Calculated properties

BiTiWO<sub>6</sub> (R3) by r2SCAN → minimum plasma energy over polarizations 3.16 eV, median-to-maximum ratio of the plasma frequencies along the three principal axes 0.87, integrated solar absorptance A<sub>sol</sub> of an optically flat surface 71 %, visible light transmittance of a film 10 nm thick 94 %, localised surface plasmon Q factor (−ε<sub>1</sub>/ε<sub>2</sub>) for 633 nm light 0.00, reflectance at 633 nm 6 %
Sc<sub>5</sub>CN<sub>4</sub> (I4/m), wavelength: 633, thickness: 10 by r2SCAN → minimum plasma energy over polarizations 2.74 eV, median-to-maximum ratio of the plasma frequencies along the three principal axes 0.63, reflectance at 633 nm 31 %, localised surface plasmon Q factor (−ε<sub>1</sub>/ε<sub>2</sub>) for 633 nm light 0.00, lightness L* 60, red–green coordinate a* 2
CaAlZr<sub>6</sub>N<sub>8</sub> (R3m) by r2SCAN → minimum plasma energy over polarizations 0.10 eV, median-to-maximum ratio of the plasma frequencies along the three principal axes 1, integrated solar absorptance A<sub>sol</sub> of an optically flat surface 23 %, visible light transmittance of a film 10 nm thick 86 %, localised surface plasmon Q factor (−ε<sub>1</sub>/ε<sub>2</sub>) for 800 nm light 9.22, reflectance at 800 nm 95 %
Li5Ti8O16 (P-42m), wavelength: 555, thickness: 200 by r2SCAN → minimum plasma energy over polarizations 0.76 eV, median-to-maximum ratio of the plasma frequencies along the three principal axes 1, spectral width of the transparent region above the lowest plasmon frequency 1.99 eV, reflectance at 555 nm 13 %, localised surface plasmon Q factor (−ε<sub>1</sub>/ε<sub>2</sub>) for 555 nm light 0.00, lightness L* 44